DFT results

the reaction cyclo[C(CHCH2)CHCH(O)CHCHCH]* + O* → cyclo[C(CCH2)CHCH(O)CHCHCH]* + OH* on Mo(111) was studied in rev-vdW-DF2 (remark: not checked against measurements), where its reaction energy (each species adsorbed separately) equals 0.69 eV.

the reaction chd* → cyclo[CH2CHCHCHCHCH]* + H* on Ru(0001) precovered with 9.8 O per nm² (1.02 nm² cell, chd: 1,3-cyclohexadiene) was studied in RPBE//rev-vdW-DF2 (remark: not checked against measurements; the layer rearranges into a higher form than its reference, and a lower one may exist; an adsorbed state may be short-lived), where its reaction energy (each species adsorbed separately) equals 0.01 eV.